1T-tantalum diselenide, (0001) plane strained biaxially by -2% by PBE+D3(BJ) → ε⊥ (normal to the (0001) plane) 1.121 %
EuZn2CSe [#156], (0001) plane strained biaxially by -1% by GGA-PBE → ε⊥ (normal to the (0001) plane) 0.719 %
BaFe2Al9 [#191], (0001) plane strained biaxially by -1% by GGA-PBE → ε⊥ (normal to the (0001) plane) 0.825 %
InGa3Se3S [#156], (0001) plane strained biaxially by +0.75% by PBE+D3(BJ) → ε⊥ (normal to the (0001) plane) -0.478 %
RhCo3Si4 [#146], (0001) plane strained biaxially by +2.4% by GGA-PBE → ε⊥ (normal to the (0001) plane) -1.743 %
europium digermanide [#191], (0001) plane strained biaxially by +3% by LDA → ε⊥ (normal to the (0001) plane) -1.642 %
GaAl2N3 [P3m1], +1% biaxial strain in the (0001) plane by GGA-PBE → ε⊥ (normal to the (0001) plane) -0.503 %
SnSi6Ge7 [#146], (0001) plane strained biaxially by -1.6% by GGA-PBEsol → ε⊥ (normal to the (0001) plane) 0.711 %
YGa3O6 [#146], (0001) plane strained biaxially by -3% by GGA-PBE → ε⊥ (normal to the (0001) plane) 2.520 %
HfTiPtSe6 [P3m1], +3% biaxial strain in the (0001) plane by PBE+D3(BJ) → ε⊥ (normal to the (0001) plane) -2.142 %
silica [#180], (0001) plane strained biaxially by -1% by GGA-PBEsol → ε⊥ (normal to the (0001) plane) 1.188 %
Ni4In7Sb [#160], (0001) plane strained biaxially by -1.2% by GGA-PBE → ε⊥ (normal to the (0001) plane) 1.198 %